DFT results

We ran MS2 on trigonal AgCo₂Ru [P3m1, no. 156] and found that its magnetic moment is 0.80 μB/atom. When monoclinic K₂SbBr₅ [C2, no. 5] is calculated with GGA-PBEsol, the volume is 41.4 Å³/atom.